Task: estimate the r²SCAN result for the Na_Ba defect in trigonal BaSi₂ (11.1% Na-doped).
Answer: D(E) averaged from about 0.4 eV below to about 0.4 eV above EF 0.275 states/eV per atom